Task: estimate the r2SCAN+rVV10 result for tetragonal VMoO5 in P4/n (remark: in its own antiferromagnetic order).
Answer: magnetization M 0.00 Bohr magnetons per atom

As measured, LaTe (Fm-3m) has a bulk modulus of 60.6 GPa.
Q: What does RPA give for B1 LaTe (structure from r2SCAN with the rVV10 vdW correction)?
A: The K_0 is 66 GPa.